Crystal; Symmetry; Case; Theory; ¹³C isotropic hyperfine parameter a_iso [MHz]; Dipolar ¹³C hyperfine coupling constant T (A∥ = a_iso + 2T) [MHz]; Site spin magnetisation (Voronoi-cell integration) [electrons]
3C-SiC; F-43m; P on Si's site next to a vacancy of C, 3C polytype, charge +2, spin 1/2, about C3v symmetry, nucleus: C with 1 P at 1.82 Å and 3 Si at 1.91 Å, 1.82 Å from the atom with the most spin, mean of 3 alike; PBEsol on HSE06 geometries; 15.1; 5.49; 0.052
cubic diamond (C); -; pair made of an aluminum substitutional and an oxygen substitutional (Al_C–O_C), charge -2, spin 1/2, about C1 symmetry, nucleus: C with 1 O at 1.29 Å and 3 C at 1.50 to 1.53 Å, 3.0 Å from the atom with the most spin; DD-PBE0 on HSE06 geometries; 26.1; 4.38; 0.028